When tetragonal ordered La2Mg0.5Zn2.5 (P4/mmm, tetragonal) is calculated with r2SCAN, the La 5d PDOS at EF (states/eV/La atom) is 1.24, the La 4f PDOS at EF (states/eV/La atom) is 0.12 and the Zn 3d PDOS at EF (states/eV/Zn atom) is 0.013.